Computed values

When Ti3F11 (C2) is calculated with r²SCAN+U, the ΔH$_{f}$ is -3.52 eV per atom.
When anti-Ruddlesden–Popper Ba4As2O (I4/mmm) is calculated with HSE, the calculated energy band gap is 1.24 eV.
When Cu$_{2}$BeSiS$_{4}$ (Pmn2$_{1}$, orthorhombic) is calculated with GGA-PBE, the mass per unit volume is 3.59 g/cm³, the formation energy ΔE$_{cp}$ relative to the most competing phases is 18 meV atom⁻¹ and the cohesive energy (E$_{coh}$) is 4.04 eV per atom.
We ran HSE on Cd1 O2 Sr1 (Pmmn, #59) and found that its calculated lowest direct bandgap is 3.42 eV, its mass per unit volume is 6.46 g/cm³ and its formation energy ΔE$_{cp}$ relative to the most competing phases is 16 meV atom⁻¹.
When Sr$_{2}$MnO$_{4}$ (I4/mmm, tetragonal) is calculated with r²SCAN+U, the max. atomic moment is 2.55 μ_B, the magnetization is 0.00 T and the energy by which FM order is favored over the best competing order is -57 meV per magnetic atom. Experimentally, it has an ordered moment of 2.42 μB (K2NiF4 type, for Mn, along c, neutron diffraction).
When TlCl$_{2}$ (R3m, rhombohedral) is calculated with r²SCAN+rVV10, the cell volume per atom is 39.6 Å³/atom.
We ran r²SCAN+rVV10 on CaAlOsO$_{5}$ (C2/c, monoclinic) and found that its magnetic moment per atom is 0.00 μB/atom.
We ran r²SCAN on AlCr$_{3}$N$_{4}$ (I4/mmm, tetragonal) and found that its magnetic moment per atom is 0.00 μB/atom.
When Sb(N$_{3}$)$_{3}$ (R-3, rhombohedral) is calculated with r²SCAN+D4, the mass per unit volume is 2.87 g/cm³ and the formation energy ΔE$_{cp}$ relative to the most competing phases is 623 meV atom⁻¹.
When AgClF$_{4}$ (I4/mcm, tetragonal) is calculated with r²SCAN, the cell volume per atom is 14.2 Å³/atom.
We ran r²SCAN on SrPtB (P2$_{1}$3, cubic) and found that its mass per unit volume is 8.74 g/cm³, its cohesive energy (E$_{coh}$) is 5.13 eV per atom and its electronic density of states at the Fermi level N(E$_{F}$) is 0.64 per eV per atom.
When BeClF (Cmc2$_{1}$, orthorhombic) is calculated with r²SCANh, the calculated lowest direct bandgap is 8.52 eV, the mass per unit volume is 2.04 g/cm³ and the formation energy ΔE$_{cp}$ relative to the most competing phases is -1 meV atom⁻¹.